Computed values

RPBE at r2SCAN's lattice predicts that C_As in zinc-blende AlAs (F-43m) (charge -1, Td symmetry) has a mean bond length d_C–Al from the defect C to its 4 nearest Al atoms (64-atom host supercell, 1×1×1 k-mesh) of 2.023 Å.